DFT results

compound & space group & system & method & result & lab value \\
\hline
NiSnF$_{4}$ & P-1, #2 & - & r²SCAN+U & mass density 5.24 g cm⁻³; ΔE vs. competing phases 22 meV per atom & - \\
tetragonal BaTiO$_{3}$ & P4mm, #99 & - & r²SCAN & mass density 5.97 g cm⁻³; ΔE vs. competing phases -39 meV per atom; cohesive energy E$_{c}$ 6.46 eV per atom & density = 6.017 g/cm³ (theoretical (fully dense) density) \\
SbB$_{3}$N$_{3}$Br$_{3}$ & Pmn2$_{1}$, #31 & - & r²SCAN+rVV10 & mass density 3.52 g cm⁻³; ΔE vs. competing phases 23 meV per atom; cohesive energy E$_{c}$ 5.12 eV per atom & - \\
MnFeAs$_{2}$ & P2$_{1}$/m, #11 & spin polarization neglected & r²SCAN & mass density 8.27 g cm⁻³; cohesive energy E$_{c}$ 3.34 eV per atom; density of states at the Fermi level 1.188 per eV per atom & - \\
CsCl-type FeSi & - & - & r²SCAN & mass density 6.87 g cm⁻³; ΔE vs. competing phases 7 meV per atom; cohesive energy E$_{c}$ 4.94 eV per atom; density of states at the Fermi level 0.13 per eV per atom & FeSi (cubic, P213): density = 6.09 g/cm³ \\
AgRe$_{2}$N$_{4}$ & I-42m, #121 & - & r²SCAN & mass density 8.38 g cm⁻³; ΔE vs. competing phases 374 meV per atom; cohesive energy E$_{c}$ 4.98 eV per atom; density of states at the Fermi level 0.43 per eV per atom & - \\
LiHg2InS4 & Pmn21 & - & r²SCAN+rVV10 & mass density 5.64 g cm⁻³; ΔE vs. competing phases 24 meV per atom; cohesive energy E$_{c}$ 2.92 eV per atom & - \\
GaGeSi$_{4}$Se & P-3m1, #164 & - & r²SCAN+rVV10 & mass density 3.64 g cm⁻³; ΔE vs. competing phases 2 meV per atom; cohesive energy E$_{c}$ 4.34 eV per atom & - \\
ZnGaGeN$_{3}$ & Cc, #9 & - & r²SCAN+rVV10 & mass density 6.12 g cm⁻³; ΔE vs. competing phases 10 meV per atom; cohesive energy E$_{c}$ 4.35 eV per atom & - \\
Li$_{2}$AgSb & F-43m, #216 & - & r²SCAN+rVV10 & mass density 5.66 g cm⁻³; ΔE vs. competing phases 1 meV per atom; cohesive energy E$_{c}$ 2.79 eV per atom & - \\
Fe$_{2}$RuAl$_{2}$Si$_{3}$ & P-1, #2 & - & r²SCAN & mass density 5.74 g cm⁻³; ΔE vs. competing phases 77 meV per atom; cohesive energy E$_{c}$ 4.99 eV per atom & - \\
Ti$_{2}$AlB$_{6}$ & C2/m, #12 & - & r²SCAN & mass density 4.08 g cm⁻³; ΔE vs. competing phases 32 meV per atom; cohesive energy E$_{c}$ 6.29 eV per atom; density of states at the Fermi level 0.25 per eV per atom & - \\